BiSbSeTe2, free-standing 2D crystal by DFT-PBE (remark: doubtful) -> ionization energy 5.17 eV
Nb2VN3 [Pmn21], (100) surface, 4.4 Å film by RPBE -> work function 3.71 eV